## slab of Si(110) whose top-layer atoms are each capped with one H, etch step (*Si)(*SiH)2SiF + HF(g) + H2O(g) → (*SiH)2SiF2 + *SiH + H2O(g) (HF breaking the Si-Si back bond, with H2O as the proton's relay), simulation cell of 1.25 nm²
HSE06-D3(BJ)//r²SCAN+rVV10 with a CCSD(T) cluster correction results
remark: not checked against measurements
E(slab with both reactants co-adsorbed) − E(slab) − ΣE(isolated molecules): -0.69 eV
relative energy of the separated products (separated reactants = 0): -0.94 eV
energy change on forming the adsorbed products from the separated reactants: -1.14 eV
energy required to desorb the volatile reaction product: 0.20 eV

## amorphous Ta₂O₅ surface bearing 4.7 OH groups per nm², tricarbonyl(1,3-cyclohexadiene)ruthenium adsorbed, A = 1.27 nm² per cell
transition-state theory on r²SCAN+rVV10 results
remark: not checked against measurements; one patch of a glass that a learned potential made; the slab has a lower form
Arrhenius parameter E_a of molecular desorption at 250 °C: 1.00 eV
log10(ν_des / s⁻¹) for desorption of the intact molecule at 250 °C: 18.3
log10(k_des/s⁻¹) for molecular desorption at 150 °C: 6.4
log10(k_des/s⁻¹) for molecular desorption at 250 °C: 8.7
log10(k_des/s⁻¹) for molecular desorption at 350 °C: 10.2
log10(k_des/s⁻¹) for molecular desorption at 450 °C: 11.3

## 1 ML H(fcc)/Ru(0001), N atom (in C5H9N2, which has no bond to the surface; bonded to 3 C; one of 2 alike) of reacted 1,3-dimethylimidazol-2-ylidene (turned into C5H9N2 (with H from the slab, with no bond to the surface)), adsorbed at a surface density of 0.99 × 10¹⁴ per cm²
r²SCAN+rVV10 results
remark: other products may be lower
distance from N to its nearest bonded C neighbour: 1.33 angstrom
longest N–C bond length: 1.45 angstrom
z coordinate relative to the highest non-hydrogen atom of the slab without adsorbate: 3.6 angstrom

## gas-phase dissociation Mo(EtCp)2H2 → Mo(EtCp)H2 + EtCp
r²SCAN-D4//ωB97X-D3(BJ) results
remark: not checked against measurements
bond cleavage energy at 0 K: 4.72 eV

## surface reaction NH₃(ads) + Br(ads) → NH₂(ads) + HBr(ads) on γ-TiAl(110), Al-terminated
r²SCAN+rVV10//rev-vdW-DF2 results
remark: not checked against measurements; the slab's lower magnetic state isn't used
reaction energy for separately adsorbed reactants and products: 1.13 eV

## the reaction (Cp)* + O* → cyclo[CCHCHCHCH]* + OH* on Co(0001)
r²SCAN+rVV10//rev-vdW-DF2 results
remark: the same calculation in rev-vdW-DF2 missed its lab check
activation energy relative to the separately adsorbed reactants: 1.21 eV

## a-In-Ga-O (cation ratio In:Ga = 3:1), Ga atom (bonded to 4 O; 3.97 Å from the defect) at an O vacancy (charge 0; the missing O was bonded to 3 In and 1 Ga; nearest metals Ga at 1.6 Å, In at 1.9 Å, In at 2.4 Å, In at 2.5 Å and In at 3.7 Å)
r²SCAN results
remark: not checked against measurements; a learned potential made the glass; with the core hole its sign may differ
Ga 1s binding energy shift without final-state effects, relative to the Ga average in the defect-free film: 0.67 eV
defect-induced initial-state shift in the Ga 1s binding energy of the same atom: 0.06 eV

## θ-CuAl2 in I4/mcm, Ru on Al's site
r²SCAN results
remark: not checked against measurements
V_rel: -5.5 Å3
dE_f/dε for biaxial strain in the (001) plane, tension positive: -42 meV/%
strain derivative of the defect formation energy under uniaxial tension along [100]: -13 meV/%

## a-In-Ga-O (cation ratio In:Ga = 1:1), In atom (bonded to 5 O at 2.07 to 2.30 Å), defect-free, melt-quenched sample 1
LAK on r²SCAN geometries results
remark: such values missed their lab check, which had only other elements; a learned potential made the glass
nuclear quadrupole interaction constant C_Q(¹¹⁵In): -203 MHz

## TaSi2 in P6222, W migration by the interstitial mechanism
r²SCAN results
remark: not checked against measurements
barrier to long-range 3D migration: 1.15 eV
transition-state solution energy of W, highest saddle, vs. elemental bulk W: 6.89 eV

## amorphous oxide with a metal composition of In:Ga:Zn = 1:3:6, O atom (neighbours Ga at 1.83 Å (which has 4 O), Zn at 2.05 Å (5 O), Zn at 2.06 Å (4 O), In at 2.20 Å (6 O); 3.7 Å from the defect) at an O vacancy holding one H (charge +1; as H on metal; the missing O was bonded to 2 In, 1 Ga and 1 Zn; nearest metals In at 1.8 Å, Zn at 2.2 Å, Ga at 2.2 Å, In at 2.5 Å and Zn at 3.4 Å)
LAK on r²SCAN geometries results
remark: such values missed their lab check; a learned potential made the glass; includes a lasting rearrangement of the glass
¹⁷O NMR quadrupolar coupling parameter C_Q: -3.15 MHz
η_Q: 0.64

## amorphous In-Ga-Zn oxide (In:Ga:Zn = 2:2:1), O atom (bonded to 3 In and 1 Zn; 3.86 Å from the defect) at interstitial H (charge +1; as a hydroxyl; nearest metals Ga at 2.5 Å, Zn at 2.6 Å, In at 2.8 Å, In at 2.8 Å and In at 3.0 Å)
LAK on r²SCAN geometries results
remark: such values missed their lab check; a learned potential made the glass
¹⁷O NMR quadrupolar coupling parameter C_Q: -2.37 MHz

## bixbyite In₂O₃ in Ia3̄, oxygen–indium divacancy (Vac_O–Vac_In), charge 0, spin 1/2, on the In site with 6 O at a mean 2.19 Å, about C1 symmetry, nucleus: In with 6 O at 2.09 to 2.22 Å, 2.17 Å from the atom with the most spin
DD-PBE0 on HSE06 geometries results
remark: this charge is never the stable one
quadrupolar coupling constant C_Q of ¹¹⁵In: -166 MHz
Voronoi spin population of the atom: -0.008 electrons

## (101) surface of α-cristobalite SiO₂ with a single-silanol density of 4.9 nm⁻², Cl atom (in Cl3HMoO; bonded to Mo; one of 3 alike) of the adsorbed product of the step O-MoCl4* + H2O → O-MoCl3(OH)* + HCl (earlier: MoCl5 binds at O-H and loses Cl as HCl), adsorbed at a surface density of 0.61 × 10¹⁴ per cm²
PBEsol ΔSCF on r²SCAN+rVV10 geometries results
remark: not checked against measurements; the product may have lower forms
Cl 2p3/2 BE shift (reference: Cl attached to H in HCl vapor): -2.76 eV

## CO2 adsorbed on bare β-Ga2O3(010), coverage 0.73 per nm², intact
r²SCAN+rVV10 results
remark: the surface is metastable, as it has a lower form
deformation energy of the surface: 1.63 eV
adsorbate distortion energy: 2.90 eV
adsorbate-surface interaction energy E_int at the adsorbed geometry: -6.23 eV
ΔE_c,nl on adsorption (nonlocal dispersion term): -0.22 eV
ΔZPE of adsorption: 0.08 eV
maximum adsorbate vibrational wavenumber (harmonic approximation): 1603 cm-1

## Au in Fm3̄m, germanium at a substitutional site (Ge_Au)
RPBE results
remark: the same calculation in PBEsol missed its lab check
principal value of the isotropic elastic dipole tensor, P (positive = expansive): 0.7 eV

## amorphous Al₂O₃ surface bearing 7.2 OH groups per nm², MoCl5 adsorbed on a full inhibitor layer of acetylacetone (enol) (bound by Hacac + OH* → C5H7O2* + H2O; 3.6 per nm²), A = 1.11 nm² per cell
rev-vdW-DF2//r²SCAN+rVV10 results
remark: not checked against measurements; one patch of a glass that a learned potential made; the adsorbed precursor is ionized, so this holds only at about one per cell; the slab has a lower form
adsorption energy for molecular (undissociated) adsorption, negative if favorable: -0.81 eV

## SrTiO₃ (perovskite, 8 f.u. cell, 4 Ca in place of Sr), one quasi-random cell, (110) film clamped to the lattice of SrRuO3, space group P1, pseudocubic axes a ≤ b, single domain at 0 K and fixed strain
GGA-PBEsol results
remark: the same calculation in r2SCAN+rVV10 missed its lab check; the perovskite cell's tilts and polarity may come from its cation order; functionals give different space groups; for one orientation of the dopants; the cell is polar, so this may be a frozen ferroelectric's response; omits the quantum motion that keeps real SrTiO3 non-polar
ΔD/(ε_0 ΔE) normal to the film between E = ±1 MV/cm: 133
induced polarization along the film normal at E = 1 MV/cm (stiffer bias polarity): 8.94 μC cm⁻²
stored energy density U (E = 1 MV/cm, out of plane, stiffer polarity): 4.09 J/cm³

## bare anatase TiO2(101), ordered monolayer of the thiol C2H6S (R-SH → RS* + H*, R = ethyl, H* on a surface anion), 5.17 molecules per nm², 2 per cell
rev-vdW-DF2 results
remark: not checked against measurements; protons moved, so the layer isn't quite the equation's product
grafting energy per molecule from the vapour onto the ungrafted surface (favourable when negative): -0.85 eV
reaction energy per unit area relative to the uncoated surface and gas-phase molecules (negative = favorable): -4.4 eV/nm²

## beta-Si₃N₄, iron incorporated on the silicon sublattice (Fe_Si), charge -1, spin 5/2, about Cs symmetry, nucleus: Si with 4 N at 1.69 to 1.75 Å, 3.11 Å from the atom with the most spin, mean of 2 alike
DD-PBE0 on HSE06 geometries results
Voronoi spin population of the atom: 0.015 electrons

## CoCl2(10-14), reaction Co(CO)* + CO(g) → Co(CO)2* at a top Co atom (originally bonded to 5 Cl), 1.49 nm² cell
rev-vdW-DF2//r²SCAN+rVV10 results
remark: not checked against measurements; another spin state is close in energy
reaction energy ΔE for taking up the ligand: -0.90 eV

## BH₂Cl adsorbate on Ir(111)
detailed balance with unit sticking on RPBE//rev-vdW-DF2 results
remark: the same calculation in rev-vdW-DF2 missed its lab check on binding energies
log10 of the desorption rate constant in s⁻¹ at 200 °C: 4.1
log10 of the desorption rate constant in s⁻¹ at 300 °C: 6.3
log10 of the desorption rate constant in s⁻¹ at 400 °C: 7.8

## an intermediate of the gas-phase ligand exchange NbBr5 + AlI3 → NbBr4I + AlBrI2, singlet, with both the old and the new bonds
ωB97X-D3(BJ) results
entropy with respect to the infinitely separated reactants (298 K, 1 bar): -177.6 J/(mol K)
Hirshfeld charge of the first reactant fragment: 0.12 e

## gas-phase dissociative electron attachment e⁻ + Hf(OMe)4(NCMe) → Hf(OMe)3(NCMe) + OCH3⁻, NCMe: acetonitrile
r²SCAN-D4//ωB97X-D3(BJ) results
remark: not checked against measurements
reaction threshold energy from thermochemistry at 0 K: 2.53 eV